Task: estimate the r2SCAN result for the Fe-Ga-Sn compound Fe10GaSn5 (space group Immm) (remark: doubtful: it includes the strain energy of another functional's geometry).
Answer: formation energy per atom 0.25 eV atom⁻¹

Task: estimate the HSE06 result for the (100) surface of Ag3Cu (space group P4/nmm) (8.5 Å film).
Answer: vacuum work function 4.17 eV

Task: estimate the LDA result for a silver dopant on a platinum site in Pt-In compound Pt2In3 (space group P-3m1) (with 5.56% silver).
Answer: near-Fermi-level density of states (DOS, window half-width ≈ 0.4 eV) 0.258 states/eV per atom

Q: What does HSE06+D3 give for LaSc3H4I8 (space group Imm2)?
A: The calculated electronic band gap is 2.88 eV.

Task: estimate the PBEsol result for the (101) surface plane of Sc-Ni-Cu compound ScNi2Cu4 (space group I4/mmm) (film 11.2 angstroms in thickness).
Answer: near-Fermi-level density of states (DOS, window half-width ≈ 0.2 eV) 0.637 states/eV per atom

Task: estimate the r2SCAN result for ordered Mg0.4Cd0.6S0.8Se0.2 (space group Imm2).
Answer: CBM effective mass 0.21 m_0

Task: estimate the BEEF-vdW result for a gold dopant on a bismuth site in alpha-BiFeO3 (1/8 substitution).
Answer: calculated maximum gap around the Fermi energy 0.526 eV and calculated E_gap (HOMO-LUMO) 0.526 eV

Task: estimate the r2SCAN-L result for the Pt-Ni-Cu compound Pt2NiCu3 (space group C2/m).
Answer: near-Fermi-level density of states (DOS, window half-width ≈ 0.2 eV) 0.584 states/eV per atom

Task: estimate the r2SCAN+D3(BJ)+SOC result for ordered Ta0.75Nb0.25Zn (space group I4mm).
Answer: near-Fermi-level density of states (DOS, window half-width ≈ 0.4 eV) 0.769 states/eV per atom and ΔH_mix relative to TaZn (P4/nmm) and NbZn (P4/nmm) 0.774 meV atom⁻¹

Q: What does r2SCAN give for the Au-Ag-Al compound Au5Ag5Al2 (space group C2/m)?
A: The near-Fermi-level density of states (DOS, window half-width ≈ 0.4 eV) is 0.273 states/eV per atom.

Q: What does r2SCAN+D3(BJ)+SOC give for BaSr2Te3 (barium strontium telluride) (space group C2/c) (remark: doubtful)?
A: The CBM effective mass is 0.37 m_0.

Task: estimate the HSE06 result for the Ir-Pt compound IrPt (space group P4/nmm) (remark: doubtful: the average over energy may be far from the value at the Fermi level itself, and can even change the other way).
Answer: near-Fermi-level density of states (DOS, window half-width ≈ 0.4 eV) 0.795 states/eV per atom

Task: estimate the HSE06 result for a bismuth dopant on a zirconium site in Zr4Nb2C3N3 (space group C2/m) (1/12 substitution).
Answer: near-Fermi-level density of states (DOS, window half-width ≈ 0.4 eV) 0.224 states/eV per atom

Task: estimate the r2SCAN result for NiHfAs2 (nickel hafnium arsenide) (space group P4/nmm).
Answer: a 3.795 Å, lattice constant c 8.858 Å, theoretical density 10.07 g cm⁻³, average nearest-neighbor distance 2.564 Å and minimum interatomic distance 2.375 Å

Q: What does r2SCAN+rVV10 give for a 2D form of MnCr2O8 (manganese chromium oxide) (space group P-3) (2 ML)?
A: The magnetic moment is 0.27 μB per atom.

Task: estimate the PET-OMAD-S (machine-learned potential) result for ordered IrBiTe0.75S0.25 (space group R3).
Answer: v_t (polycrystal) 2.231 km s⁻¹ and θ_D^el 262.8 K

Task: estimate the vdW-DF-C09 result for a bismuth dopant on a germanium site in CaTiGeO5 (space group C2/c) (1/4 substitution).
Answer: calculated maximum gap around the Fermi energy 1.353 eV and calculated E_gap (HOMO-LUMO) 0.058 eV

Task: estimate the PET-OMat-S (machine-learned potential) result for the (110) surface plane of Mg-Y-Pd compound MgYPd2 (space group P4/mmm) (film 9.5 angstroms in thickness).
Answer: γ_surf 0.92 J/m2

Task: estimate the r2SCAN result for a vanadium dopant on a molybdenum site in Mo-Cr-Fe compound Mo2Cr3Fe (space group R-3m) (1/8 substitution).
Answer: a 4.685 Å, lattice constant c 11.85 Å, average bond length at the dopant site (16 nearest neighbors) 2.797 Å and volume change per atom -0.547 %

Task: estimate the LDA result for TaReSi (tantalum rhenium silicide) (space group P-62m).
Answer: near-Fermi-level density of states (DOS, window half-width ≈ 0.2 eV) 0.680 states/eV per atom

Q: What does r2SCAN+SOC give for the (0001) surface plane of Rh (space group R-3m) (film 19.6 angstroms in thickness)?
A: The near-Fermi-level density of states (DOS, window half-width ≈ 0.2 eV) is 1.579 states/eV per atom.

Task: estimate the optB86b-vdW result for a phosphorus dopant on a selenium site (site 4 of 4) in SnSb4Se7 (space group P-3m1) (1/28 substitution).
Answer: calculated E_gap (HOMO-LUMO) 0.000 eV

Q: What does HSE06 give for the (11-20) surface of Na6AsBi (space group P-6m2) (10.5 Å film)?
A: The γ_surf is 0.34 J/m2.

Task: estimate the HSE06 result for O substituting for N (next to 1 Al, 1 Ge and 2 Mg) in MgAl2GeN4 (space group Pm) (1 in 16).
Answer: substitution energy E_sub -0.97 eV

Task: estimate the HSE06 result for Pb2HgS2I2 (space group C2/m).
Answer: calculated maximum gap around the Fermi energy 2.845 eV and calculated E_gap (HOMO-LUMO) 2.845 eV

Task: estimate the PBEsol result for the (11-20) surface of Hf4C2AsTe (space group P-6m2) (5.1 Å film).
Answer: near-Fermi-level density of states (DOS, window half-width ≈ 0.2 eV) 0.629 states/eV per atom

Q: What does HSE06 give for the (001) surface plane of ScNb2O6 (scandium niobium oxide) (space group P2_1/c) (film 8.5 angstroms in thickness)?
A: The vacuum work function is 4.15 eV.

Task: estimate the MS-PBEl result for a neutral vacant silicon site in Li2SiTeO6 (space group R3) (70-atom simulation cell).
Answer: total spin moment per cell 4 μB and maximum spin magnetic moment on a single atom 0.581 μB

Task: estimate the PBEsol result for the (010) surface of In3GaPSb3 (space group Cm) (6.6 Å film).
Answer: ionisation energy 4.78 eV

Task: estimate the r2SCAN result for the (001) surface plane of Y3Cu4Si2 (yttrium copper silicide) (space group C2/m) (film 23.0 angstroms in thickness) (remark: doubtful: the cells may differ in a second way, such as a distortion that only some of them made, so their differences needn't come from the stated change).
Answer: γ_surf 1.29 J/m2

Q: What does PBEsol give for the (101) surface plane of Au-Al compound AuAl (space group I4/mcm) (film 10.5 angstroms in thickness)?
A: The vacuum work function is 4.23 eV.

Q: What does r2SCANh give for Zn3NiO4 (zinc nickel oxide) (space group Cmmm) (remark: not the ground state)?
A: The calculated electronic band gap is 2.43 eV.